Calculated properties

At the HISS level, ZrTiPt (No. 74) shows a theoretical E_g of 0.00 eV.

According to DFT-r2SCAN, MgRhNi2C (No. 123) has a ρλ along the c-axis of 9.203 10⁻¹⁶ Ω m².

According to r²SCAN+D3(BJ)-ATM, V5Mo (P-3m1) (+2.4% biaxial strain in the (0001) plane) has an average volume per atom of 13.6 A^3/atom.

At the DFT-PBEsol level, In2Ga3P3As2 (No. 160) shows an elastic modulus C44 of 33.66 GPa, a Voigt-Reuss-Hill Poisson ratio ν_VRH of 0.267, a Vickers hardness (empirical model) of 5.747 GPa, a polycrystalline longitudinal elastic wave velocity v_l of 4.958 km/s, a transverse wave speed c_T in a polycrystalline solid of 2.794 km/s and a θ_D^el of 324.4 K.

At the BEEF-vdW level, Ti4MoIr3 (No. 123) shows a theoretical E_g of 0.00 eV.

According to SevenNet-l3i5 (machine-learned potential), La2PtRhP2 (No. 187) (remark: without LO-TO splitting) has a highest Γ-point phonon frequency of 263 cm^-1.

At the DFT-PBEsol level, WAu4 (No. 166) shows an average volume per atom of 16.6 A^3/atom.

At the DFT-PBEsol level, SrAlGaB2O7 (No. 146) (-3% equibiaxial strain in (0001)) shows an energy difference ΔE with respect to the unstrained lattice of 13.86 meV per atom and an average in-plane stress (σ_xx + σ_yy)/2 (tensile > 0) of -5.207 GPa.

At the DFT (LDA) level, 1T-HfTe2 (No. 164) shows an electronic density of states near the Fermi level (within about 0.2 eV) of 0.317 states/eV per atom and an avg. Fermi velocity v_F of 5.546 10⁵ m/s.

According to DFT-r2SCAN, In2Al3GaAs4P2 (No. 8) has an electron effective mass of 0.11 mₑ.

According to PET-OMat-S (machine-learned potential), MgHf2Au3 (No. 123) (at p = 7.5 GPa) has a lowest optical phonon frequency at Γ (imaginary shown as negative) of 56.62 cm^-1.

At the r²SCAN+rVV10+SOC level, Sn9C (No. 160) shows a heat of formation of 0.38 eV atom⁻¹.

According to DFT-HSE06, ZnMnP (No. 129) (remark: doubtful: it relaxed to a cell whose proportions differ from the given one's by over 8%) has a lowest optical phonon frequency at Γ (imaginary shown as negative) of 61.41 cm^-1.

At the MS-B86bl level, Zr2NbTiSi4 (No. 6) shows an electronic density of states near the Fermi level (within about 0.2 eV) of 0.427 states/eV per atom.

According to DFT-r2SCAN, Hf2Mo2CN2 (No. 44) has a calculated density of 11.40 g/cm3, a mean nearest-neighbour distance of 2.154 Å, an a of 4.372 Å, a b-axis lattice constant of 4.458 Å, a lattice constant c of 8.802 Å and an average distance from the Mo site to its first coordination shell of 2.194 Å.

According to PBEsol+D3(BJ), AgAl3As2Te2 (P-4m2) (+1.6% biaxial strain in the (100) plane) has an energy difference ΔE with respect to the unstrained lattice of 4.707 meV per atom and an average in-plane stress (σ_xx + σ_yy)/2 (tensile > 0) of 1.851 GPa.